{"formula": "amorphous HfO2 surface bearing 6.7 OH groups per nm²", "case": "inhibitor layer of butyltrihydroxysilane (bound by Si(nBu)(OH)3 + OH* → SiC4H11O3* + H2O), 1.19 nm² cell, 0.8 molecules per nm²", "xc": "r2SCAN+rVV10", "remark": "one patch of a glass that a learned potential made; sensitive to the site; some protons have moved", "highest occupied level of the slab (relative to vacuum) [eV]": -6.30, "lowest unoccupied level of the slab (relative to vacuum) [eV]": -1.92}
{"formula": "hexagonal lanthana", "sg": "P-3m1", "case": "V_La–H_i, in its lowest form at each charge", "xc": "r2SCAN", "remark": "not checked against measurements", "lowest principal value of the elastic dipole (positive if it expands the crystal) (charge -2, Fermi level at the valence band top) [eV]": 2.0, "middle principal value of the elastic dipole (positive if it expands the crystal) (charge -2, Fermi level at the valence band top) [eV]": 6.3, "highest principal value of the elastic dipole (positive if it expands the crystal) (charge -2, Fermi level at the valence band top) [eV]": 7.2}
{"formula": "rutile TiO2 with 1 Sn for Ti in 8 formula units", "case": "(110) film at +2% biaxial strain, space group Cm", "xc": "DD-PBE0 on r2SCAN+rVV10 geometries", "remark": "not checked against measurements", "calculated band gap [eV]": 3.30}
{"formula": "ZnO (P63mc) with Zr on 6.25% of the Zn sites (2.6×10²¹ cm⁻³)", "case": "periodic array of neutral dopants, at the undoped r2SCAN lattice, no spin-orbit coupling", "xc": "TASK on r2SCAN geometries", "remark": "the same calculation in HSE06 missed its lab check", "calculated change in the band gap (undoped host with as many electrons in jellium) [eV]": -0.279, "rise of the absorption edge (undoped host with as many electrons in jellium) [eV]": 2.518, "optical effective mass (undoped host with as many electrons in jellium) [m_e]": 0.665, "unscreened plasma energy (undoped host with as many electrons in jellium) [eV]": 3.31}
{"formula": "the gas-phase reaction TeCl(SH) → TeCl + SH", "xc": "a collision-limit estimate on ωB97M-V//PBE0-D3(BJ)", "remark": "not checked against measurements; spin-orbit coupling is treated only roughly", "log10 of an upper bound on the high-pressure rate constant in s⁻¹ (200 °C)": -7.3, "log10 of an upper bound on the high-pressure rate constant in s⁻¹ (300 °C)": -3.2, "log10 of an upper bound on the high-pressure rate constant in s⁻¹ (400 °C)": -0.3}
{"formula": "α-Al2O3 (0001) (hydroxylated, bridging OH: 15.3 nm⁻²)", "case": "surface O atom (bonded to Al, and to Mo of the adsorbate; 0.6 Å above the adsorbate-free surface's top heavy atom) beside the adsorbed product of the step O-MoF5* + H2O → O-MoF4(OH)* + HF (earlier: MoF6 binds at O-H and loses F as HF), coverage 0.73 per nm²", "xc": "PBEsol ΔSCF on r2SCAN+rVV10 geometries", "remark": "its lab check passed, but had no case like this; the product may have lower forms; less sure, as electrons probably drifted into a level that the hole pulls down", "core-level O 1s binding energy (from the vacuum level of the adsorbate-free surface, calibrated to one measured line) [eV]": 536.03, "core-level O 1s binding-energy shift (relative to the substrate's own line) [eV]": 1.69}
{"formula": "Rh(111) surface reaction cyclo[CH2CH2CHCHCH]* → HCp* + H* (HCp = cyclopentadiene)", "xc": "optB88-vdW//rev-vdW-DF2", "remark": "the same calculation in rev-vdW-DF2 missed its lab check; the saddle is mainly another motion than the bond's breaking", "activation barrier from the adsorbed reactant [eV]": 0.35}
{"formula": "pristine TiN(100)", "case": "reaction Mo(NtBu)2(NMe2)2 → Mo(NtBu)2(NMe2)* + NMe2* (Mo(NtBu)2(NMe2)2 = bis(tert-butylimido)bis(dimethylamido)molybdenum) at a full inhibitor layer of ethanol (bound by EtOH → C2H5O* + ½ H2; 6.7 per nm²), 1.78 nm² cell, gas at 10 Pa", "xc": "transition-state theory on optB88-vdW//r2SCAN+rVV10", "remark": "not checked against measurements; from a constrained structure, not a true saddle; with estimated vibrations", "Arrhenius activation energy of the reaction from the adsorbed state (250 °C) [eV]": 4.09, "log10 of the rate constant of the reaction from the adsorbed state in s⁻¹ (250 °C)": -30.9, "log10 of the reaction probability per collision (250 °C)": -43.3}
{"formula": "methylated amorphous SiO2 (a model of SiOCH), with 2.8 Si-CH3 and 1.4 OH per nm²", "case": "reaction O-H* + Ru(EtCp)2 → O-Ru(EtCp)* + EtCpH (Ru(EtCp)2 = bis(ethylcyclopentadienyl)ruthenium) at a full inhibitor layer of pivalic acid (bound by tBuCOOH + OH* → C5H9O2* + H2O; 0.7 per nm²), 1.45 nm² cell, gas at 10 Pa", "xc": "transition-state theory on r2SCAN+rVV10", "remark": "not checked against measurements; one patch of a glass that a learned potential made; the slab may have a lower form; with estimated vibrations", "log10 of the net rate per site in s⁻¹, ignoring competing reactions (150 °C)": -24.0, "log10 of the net rate per site in s⁻¹, ignoring competing reactions (250 °C)": -18.7, "log10 of the net rate per site in s⁻¹, ignoring competing reactions (350 °C)": -15.4}
{"formula": "gas-phase reaction W(C6H6)2 → W(cyclo[CCHCHCHCHCH])(C6H6) + H", "xc": "r2SCAN-D4//PBE0-D3(BJ)", "remark": "not checked against measurements", "reaction enthalpy at 298 K [kJ/mol]": 387.4}
{"formula": "HfZrO4", "sg": "P-1", "case": "interstitial W, an ordered alloy, with the pure elements as reservoirs", "xc": "HSE06", "remark": "a lower state may be missing; an unsure finite-size correction; a hybrid suits this metal reservoir poorly; not checked against measurements", "formation energy with Fermi level at valence band top (charge +6) [eV]": -9.54}
{"formula": "zinc-blende indium(III) phosphide", "sg": "F-43m", "case": "Au_In center, with the pure elements as reservoirs", "xc": "r2SCAN+rVV10 with HSE06 band edges", "remark": "not checked against measurements", "formation energy with Fermi level in mid gap [eV]": 2.29, "most stable charge with Fermi level in mid gap [e]": -1}
{"formula": "Sc-rich antiphase boundary on (1 0 1) with displacement vector 1/2[1 -1 0] in L12 Al3Sc", "xc": "PBEsol + Landauer transport", "remark": "the same calculation in r2SCAN missed its lab check on pure metals' clean boundaries", "specific resistance [fΩ m²]": 1.34, "mean electron reflection probability [%]": 43.4, "Landauer conductance per area [×10¹⁵ S/m²]": 0.3249}
{"formula": "ZnInGaO4", "sg": "R3m", "case": "Zr on Zn's site, ordered model, charge +2, no free-carrier scattering, 1e20 defects/cm³, averaged over directions", "xc": "PBEsol (partly with r2SCAN force constants) + T-matrix and Boltzmann transport", "remark": "the same calculation in r2SCAN missed its lab check on dopants that give free carriers; the defect's scattering is probably a little low; the real, disordered material conducts heat much less well", "lattice thermal conductivity at 200 K [W/(m K)]": 33.9, "lattice thermal conductivity at 400 K [W/(m K)]": 14.8, "lattice thermal conductivity at 600 K [W/(m K)]": 9.45}
{"formula": "CO2 on the bare (111) surface of bixbyite In2O3", "case": "coverage 0.56 per nm², intact", "xc": "r2SCAN+rVV10", "adsorption energy (negative if bound) [eV]": -0.82}
{"formula": "an isolated pair of neutral Ar and Ta atoms", "case": "lowest electronic state found, classical scattering by the repulsive part of the potential, by centre-of-mass energy", "xc": "scalar-relativistic PBE0", "remark": "not checked against measurements", "momentum-transfer cross section (at 100 eV) [Å²]": 4.31, "momentum-transfer cross section (at 300 eV) [Å²]": 2.62, "momentum-transfer cross section (at 1000 eV) [Å²]": 1.39, "momentum-transfer cross section (at 3000 eV) [Å²]": 0.718}